Simulation summary

Calculations on CHCHCHCHCCH* + O* → CHCCHCHCCH* + OH* on Mo(111) with harmonic transition-state theory on r²SCAN+rVV10//rev-vdW-DF2 (remark: the same calculation in rev-vdW-DF2 missed its lab check on barriers) yield a log10 of the forward reaction rate per site in s⁻¹ at unit coverages and 200 °C of 0.1, a log10 of the forward reaction rate per site in s⁻¹ at unit coverages and 300 °C of 2.3, a log10 of the forward reaction rate per site in s⁻¹ at unit coverages and 400 °C of 3.9 and a base-10 logarithm of the per-site reverse rate constant in s⁻¹ at 300 °C and unit coverages of -2.6.
With harmonic transition-state theory on RPBE//rev-vdW-DF2, we obtain for the reaction acac* + H2O* → Hacac* + OH* on Ru(0001) (Hacac: acetylacetone (enol), acac: acetylacetonate) a log10 of the forward reaction rate per site in s⁻¹ at unit coverages and 200 °C of 9.6, a log10 of the forward reaction rate per site in s⁻¹ at unit coverages and 300 °C of 9.9, a log10 of the forward reaction rate per site in s⁻¹ at unit coverages and 400 °C of 10.2 and a base-10 logarithm of the per-site reverse rate constant in s⁻¹ at 300 °C and unit coverages of 12.7.